Calculated properties

Q: What does DD-RSH-CAM give for S vacancy in chalcopyrite AgAlS2 (space group I-42d)?
A: The charge-state transition level (2+/0) referenced to the VBM is 1.55 eV, the charge-state transition level (2+/0) under the CBM is 2.30 eV, the charge-state transition level (0/-) referenced to the VBM is 3.14 eV and the charge-state transition level (0/-) under the CBM is 0.71 eV.

Q: What does r2SCAN give for the complex formed by a Si antisite on the C site and a substitutional Ga impurity at the Si site in 4H-SiC (space group P6₃mc, #186) (remark: Ga_Si–Si_C(+5) can rearrange into a lower defect; Ga_Si–Si_C(+5) may not be converged; Ga_Si–Si_C can rearrange into a lower defect)?
A: The metastable charge-state transition level (5+/4+) referenced to the VBM is 0.07 eV.

Task: estimate the r2SCAN result for the (111) surface of ZrCu5 (space group F-43m) (ending in Cu over Cu and Zr).
Answer: E_vac − EF 4.7 eV

Task: estimate the r2SCAN result for tetragonal PbTeO₃(100) (space group P4₁, #76) (O termination above O and Pb₂Te₂).
Answer: azimuthally averaged tensile surface stress 0.4 N/m

Q: What does DD-RSH-CAM give for Ba on B's site in h-BN (space group P63/mmc) (remark: further charges may be stable)?
A: The charge-state transition level (+/0) referenced to the VBM is 2.12 eV, the charge-state transition level (+/0) under the CBM is 4.62 eV, the charge-state transition level (0/-) referenced to the VBM is 2.99 eV and the charge-state transition level (0/-) under the CBM is 3.75 eV.

Q: What does HSE06 give for monoclinic Y₂IrO₆(102̄) (space group P2₁/c, #14) (O termination above O and Y, from the bulk band edges)?
A: The electron affinity is 5.5 eV.

Q: What does r2SCAN+U give for orthorhombic Co₂FeO₄(110) (space group Imma, #74) (a half-occupied layer of Co termination above CoFeO₄)?
A: The Co surface-atom displacement along the outward normal, referenced to the slab center is -0.79 Å.

Q: What does HSE06 give for Ge vacancy in Mg2SnGeN4 (space group Pmn21)?
A: The charge-state transition level (4+/3+) referenced to the VBM is 0.17 eV, the charge-state transition level (4+/3+) under the CBM is 2.56 eV, the charge-state transition level (3+/2+) referenced to the VBM is 0.37 eV, the charge-state transition level (3+/2+) under the CBM is 2.36 eV, the charge-state transition level (2+/+) referenced to the VBM is 1.37 eV and the charge-state transition level (2+/+) under the CBM is 1.36 eV.

Q: What does r2SCAN+rVV10 give for a random alloy of CdₓZn₁₋ₓSnAs₂ (x = 0.9) (space group I4̄2d, #122)?
A: The atomic volume is 28 Å^3/atom.

Task: estimate the r2SCAN result for monoclinic CaGa₂O₄(100) (a half-occupied layer of Ca termination above O).
Answer: Ca surface-atom displacement along the outward normal, referenced to the slab center -0.55 Å

Task: estimate the r2SCAN result for monoclinic Cu₃In₂GaSe₆(001) (space group C2, #5) (CuSe termination above Ga, from the bulk band edges).
Answer: ionization potential (IP) 5.0 eV

Task: estimate the r2SCAN result for the complex formed by a substitutional La impurity at the Zr site and a substitutional Ga impurity at the Hf site in monoclinic HfZrO₄ (space group Pc, #7) (an ordered alloy) (remark: some electrons of Ga_Hf–La_Zr(-4) may be the host's own; the host may rearrange around Ga_Hf–La_Zr(-4); some electrons of Ga_Hf(-3) may be the host's own; the host may rearrange around Ga_Hf(-3)).
Answer: E_bind for Ga_Hf³⁻ + La_Zr⁻ -> (Ga_Hf–La_Zr)⁴⁻ (energy cost of separating the pair) -0.20 eV

Q: What does r2SCAN give for Ag2F5 (space group P-1)?
A: The magnetic moment per atom is 0.0 μB/atom.

Task: estimate the r2SCAN result for the (110) surface of VRh (space group Cmmm) (ending in V over Rh).
Answer: on-site magnetic moment μ of the outermost V atoms 1.43 μB

Task: estimate the r2SCAN result for monoclinic BiRuO₄(301) (space group C2/c, #15) (BiRuO₄ termination above BiRuO₄).
Answer: surface energy 0.9 J/m2

Q: What does r2SCAN give for a vacancy of S next to interstitial H in zinc-blende ZnS (space group F-43m)?
A: The charge-state transition level (3+/+) referenced to the VBM is -0.24 eV and the charge-state transition level (+/-) referenced to the VBM is 2.00 eV.

Task: estimate the r2SCAN+rVV10 with HSE06 band edges result for P on Zn's site in Sr2ZnP2 (space group Cmc21) (in the growth that favours it most) (remark: further charges may be stable).
Answer: midgap formation energy 1.66 eV

Task: estimate the r2SCAN with HSE06 band edges result for a H interstitial in monoclinic CaIn₂F₈ (space group C2/m, #12) (in the growth that favours it most).
Answer: defect formation energy at the valence band maximum (q = +1) -3.91 eV, defect formation energy at the valence band maximum (q = 0) 1.49 eV and defect formation energy at the valence band maximum (q = -1) 7.82 eV

Task: estimate the HSE06 result for Cl on S's site in BaS2 (space group C2/c) (remark: further charges may be stable).
Answer: charge-state transition level (+/-) referenced to the VBM 1.54 eV and charge-state transition level (+/-) under the CBM 1.16 eV

Task: estimate the r2SCAN result for Co and Pt on each other's sites in Co3Pt5 (space group P4/mmm) (charge: 0).
Answer: site-exchange energy for two neighboring atoms 0.41 eV

Task: estimate the r2SCAN result for the (10-1) surface of CsTbP4O12 (space group P21) (ending in half a plane of O over 2 O, half a plane of O and TbP).
Answer: surface energy 0.6 J/m2

Task: estimate the r2SCAN result for triclinic Hf₇TiO₁₆(111) (space group P1̄, #2) (4 O termination above 4 O and 4 O).
Answer: surface energy 1.2 J/m2

Q: What does r2SCAN+rVV10 with HSE06 band edges give for a substitutional F impurity at the S site in orthorhombic Sc₂TeS₂ (space group Immm, #71) (in the growth that favours it most) (remark: further charges may be stable)?
A: The defect formation energy at the valence band maximum (q = +1) is 0.14 eV and the defect formation energy at the valence band maximum (q = 0) is 1.64 eV.

Task: estimate the HSE06 result for the complex formed by the Sb vacancy and a Ga antisite on the Sb site in cubic GaSb (remark: Ga_Sb–v_Sb(-3) can rearrange into a lower defect; the host may rearrange around Ga_Sb–v_Sb(-3); Ga_Sb–v_Sb can rearrange into a lower defect).
Answer: charge-state transition level (-/3-) referenced to the VBM 0.68 eV and charge-state transition level (-/3-) under the CBM 0.08 eV